Ga2TeSe [P3m1] | BEEF-vdW (remark: without LO-TO splitting) | highest optical phonon frequency at Γ 275 cm^-1
RhPd3 [C2/m] | MS-PBEl | density of states within about 0.2 eV of the Fermi energy 1.822 states/eV per atom | Fermi-surface average of v_F 2.577 10⁵ m/s
Mg4MnCd3S4Te4 [Cm], +1.5% uniaxial strain along [010] | TPSSh | magnetic moment per atom 0.3 Bohr magnetons per atom
L12 Ni3Sn [Pm-3m] | LDA (VWN) | density of states within about 0.2 eV of the Fermi energy 0.703 states/eV per atom | Fermi-surface average of v_F 1.458 10⁵ m/s
Au2Ag2Sn [C2/c] | PET-OMat-S (machine-learned potential) | bulk elastic modulus 84 GPa
V3Si5Ge [C2] | r²SCAN | mean atomic volume 13 Å3/atom
C2HCl5 [Pnma], +2.4% uniaxial strain along [001] | SCAN0 | computed E_g 7.2 eV
Ba2ZnF6 [I4/mmm] | HSE06+BSE | E_b^exc of the direct-exciton ground state 1.648 eV | energy of the first bright exciton 7.138 eV | n_BSE(589 nm) 1.621
PbBiSbB2O7 [R3] | HSE | electron effective mass m* 0.58 m₀
Ni2Cu7Sn3 [P3m1] | OFR2 | density of states within about 0.4 eV of the Fermi energy 0.324 states/eV per atom
RhIn2 [Pnma] | WC | density of states within about 0.4 eV of the Fermi energy 0.383 states/eV per atom
NbPt3 [Pmmn], +1% biaxial strain in the (001) plane | vdW-DF2 | density of states within about 0.2 eV of the Fermi energy 0.593 states/eV per atom
Ba3ZrTi2O9 [Amm2] | evGW0@r2SCAN | computed E_g (direct) 3.990 eV
MnFe5Al6 [P4/mmm], +2.25% shear strain between [110] and [001] | LDA | density of states within about 0.4 eV of the Fermi energy 1.180 states/eV per atom | spin polarisation of the electronic states near the Fermi level -46.01 % | maximum atom-resolved spin moment 1.989 μ_B
LiPS [P2_1/m] | vdW-DF2 | formation energy per atom -0.8 eV per atom
Rb4ZrTiAs4 [I222] | PET-OMat-S (machine-learned potential) (remark: without LO-TO splitting) | highest optical phonon frequency at Γ 318 cm^-1